Simulation summary

Within DSH+SOC, Cs2KInBr4 [P2/m] is found to have a calculated band gap of 5.08 eV. α-sodium azide was studied in HSE06, where its calculated band gap equals 5.36 eV. Within r²SCAN+rVV10, Al6N5P [P31m] is found to have a calculated band gap of 3.84 eV. InVO4 [Cmcm] was studied in PBE0, where its calculated band gap equals 5.43 eV.